MnCoAl₂ (space group I4/mmm, No. 139); r²SCAN (remark: metallic, and in good metals electrons carry most of the heat); B/G 1.67; longitudinal speed of sound 6.74 km s⁻¹; shear sound velocity 3.89 km s⁻¹; average sound speed v_avg 4.32 km s⁻¹; Debye temperature (Θ_D) 553 K; κ_L,min 1.5 W/m-K
C₁₅H₁₁Br₂CuN₂O (space group P1̄, No. 2); r2SCAN+rVV10; electric field gradient (EFG) V_zz at copper nuclei -4.83 ×10²¹ V/m²; quadrupole asymmetry parameter for copper 0.47; unsigned quadrupole coupling constant (QCC) of Cu 25.7 MHz; highest Cu NQR frequency 13.3 MHz; electric field gradient (EFG) V_zz at oxygen nuclei -12.9 ×10²¹ V/m²; quadrupole asymmetry parameter for oxygen 0.28
La₄ScZn₅ (space group P4/mmm, No. 123); r²SCAN; bulk modulus (K) 51.9 GPa
YMgRh4In2 (space group P4/mmm); r²SCAN; average QTAIM charge of Y 1.64 e; average QTAIM charge of Mg 1.60 e; average QTAIM charge of Rh -1.03 e; average QTAIM charge of In 0.43 e
Sc₂TiP₃ (space group C2/m, No. 12); r²SCAN; imaginary dielectric function ε_2 (interband only) at 0.5 eV 21; imaginary dielectric function ε_2 (interband only) at 0.75 eV 13; imaginary dielectric function ε_2 (interband only) at 1 eV 11; imaginary dielectric function ε_2 (interband only) at 1.25 eV 10; imaginary dielectric function ε_2 (interband only) at 1.5 eV 11; imaginary dielectric function ε_2 (interband only) at 2 eV 13
La₃ZnGa (space group Cmcm, No. 63); r²SCAN; calculated bandgap 0.00 eV
WRu₃ (space group Imm2, No. 44); r²SCAN; shortest W–Ru distance 2.66 Å; distance between nearest ruthenium atoms 2.68 Å
Tl3Cd2I7 (space group Pbam); r2SCAN+rVV10; elastic stiffness constant C44 10.6 GPa; elastic stiffness constant C55 9.6 GPa; elastic stiffness constant C66 7.4 GPa